First-principles data

[HSE06] triclinic Ga5AlPSb5 in P1, Sn on the Sb site (SnSb) (site 5 of 5), substituted fraction x = 1/10 (remark: doubtful: it includes the strain energy of another functional's geometry): substitutional energy = 1.27 eV
[HISS+SOC] rhombohedral Ga5N2P2Sb (11-20) in R3m, 3.6-Å-thick slab: calculated smallest direct gap = 2.777 eV